Calculated properties

Formula; System; Method; Remark; Intensity-weighted harmonic frequency ΣI_iω_i/ΣI_i [1/cm]; ν̃_harm with H replaced by ²H [1/cm]
hydroxylated (101) face of α-cristobalite SiO₂ with 4.9 OH nm⁻² present as single silanols; band of the antisymmetric deformation of CH3 bonded to Si (6 modes per cell) at the reacting site before the step O-SiMe3* + Al2Me6 → O-Al2Me5* + SiMe4 (earlier: SiMe3(NMe2) binds at O-H and loses NMe2 as HNMe2), supercell cross-section 1.6 nm²; r²SCAN+rVV10; such values missed their lab check in r2SCAN+rVV10; 1457; 1050